First-principles data

compound  symmetry  system  theory  result
monoclinic HfO2  P21/c  Ca(Hf)–V(O), charge 0, on the O site with 3 Hf at 2.04 to 2.14 Å, atom: Hf with 6 O at 2.02 to 2.15 Å, 2.3 Å from the defect  DFT (r2SCAN)  QTAIM atomic charge of Hf in the ground state 2.60 e; Bader charge difference Δq of Hf (defective minus pristine crystal) -0.05 e
β-Si3N4  -  Hf(Si)–P(Si), charge -3, atom: Hf with 6 N at 1.94 to 2.85 Å, part of the defect  DFT (r2SCAN)  QTAIM atomic charge of Hf in the ground state 2.33 e